potassium titanium bromide (KTi₂Br₆) (C2/m, no. 12) by r2SCAN+U+rVV10 => average partial charge on potassium by Bader partitioning 0.86 e, average partial charge on titanium by Bader partitioning 1.67 e, average partial charge on bromine by Bader partitioning -0.70 e
Y-Mg-Au compound Y₄MgAu₅ (P4/mmm, no. 123) by r2SCAN meta-GGA => average partial charge on yttrium by Bader partitioning 1.74 e, average partial charge on magnesium by Bader partitioning 1.56 e, average partial charge on gold by Bader partitioning -1.71 e
Sr₆N₃Br₂F (P3̄m1, no. 164) by r2SCAN meta-GGA => average partial charge on strontium by Bader partitioning 1.44 e, average partial charge on nitrogen by Bader partitioning -2.01 e, average partial charge on bromine by Bader partitioning -0.84 e, average partial charge on fluorine by Bader partitioning -0.91 e
WTe₂I (Pmmn, no. 59) by r2SCAN+rVV10 => average partial charge on tungsten by Bader partitioning 0.67 e, average partial charge on tellurium by Bader partitioning -0.29 e, average partial charge on iodine by Bader partitioning -0.10 e
Ca-Pd-Ag compound Ca₈Pd₂Ag (Cm, no. 8) by r2SCAN meta-GGA => average partial charge on calcium by Bader partitioning 1.08 e, average partial charge on palladium by Bader partitioning -3.07 e, average partial charge on silver by Bader partitioning -2.47 e
BaHf4Se8 (R-3m) by r2SCAN+rVV10 => average partial charge on barium by Bader partitioning 1.50 e, average partial charge on hafnium by Bader partitioning 1.98 e, average partial charge on selenium by Bader partitioning -1.18 e
L12 YPt3 (Pm-3m) by r2SCAN meta-GGA => average partial charge on yttrium by Bader partitioning 1.80 e, average partial charge on platinum by Bader partitioning -0.60 e
Hf-V-Ga compound HfV₅Ga₆ (Cmmm, no. 65) by r2SCAN meta-GGA => average partial charge on hafnium by Bader partitioning 1.08 e, average partial charge on vanadium by Bader partitioning 0.63 e, average partial charge on gallium by Bader partitioning -0.70 e